interstitial H in the near-interface region of a pseudomorphic In₀.₅Ga₀.₅As/InP(001) heterostructure, distance 7.0 Å into InP from interface 1, bonding: 1 P at q = +1, 1 In at q = -1 by HISS (remark: one site in one model; one charge is only metastable; its depth differs with its charge; the same calculation in HSE06 missed its lab check) => (+1/0) charge transition level above the VBM of In₀.₅Ga₀.₅As 1.39 eV, (+1/-1) charge transition level above the VBM of In₀.₅Ga₀.₅As 1.04 eV
interstitial H near the interface of Al2O3 on In0.5Ga0.5As(110), 0.3 Å into the amorphous Al2O3 from interface 2, the lower (110) face of In0.5Ga0.5As against Al2O3, bonded to 1 As at charge +1, bonded to 1 As at charge -1 by r2SCAN (remark: one site in one model; one charge is only metastable; the same calculation in HSE06 missed its lab check) => (+1/0) charge transition level above the VBM of In₀.₅Ga₀.₅As 0.39 eV